First-principles data

Calculations on the gas-phase dissociation CH2FCF3⁻ (much stretched) → CH2FCF2⁻ (as loosely held pieces) + F (parent molecule: 1,1,1,2-tetrafluoroethane) with ωB97M-V//ωB97X-D3(BJ) (remark: not checked against measurements; the ion is at best metastable) yield an energy change on dissociation at 0 K of 2.62 eV.
Calculations on the gas-phase dissociation AlHI2⁻ → AlI2 + H⁻ with ωB97M-V//ωB97X-D3(BJ) (remark: not checked against measurements) yield an energy change on dissociation at 0 K of 3.93 eV.
With ωB97M-V//ωB97X-D3(BJ), we obtain for the Cl⁻ + Al(GeH₃)Cl dissociation channel of isolated Al(GeH₃)Cl₂⁻ (remark: not checked against measurements) an energy change on dissociation at 0 K of 2.62 eV.
Calculations on the O⁻ + WF₄(AsH₃) dissociation channel of isolated WOF₄(AsH₃)⁻ with ωB97M-V//ωB97X-D3(BJ) (remark: not checked against measurements) yield an energy change on dissociation at 0 K of 7.75 eV.